crystal; functional; remark; log10 of the desorption rate constant in s⁻¹ at 200 °C; log10 of the desorption rate constant in s⁻¹ at 300 °C; log10 of the desorption rate constant in s⁻¹ at 400 °C
MoO2I2/Mo(321); detailed balance with unit sticking on optB88-vdW//rev-vdW-DF2; the same calculation in rev-vdW-DF2 missed its lab check on binding energies; -54.6; -41.9; -33.0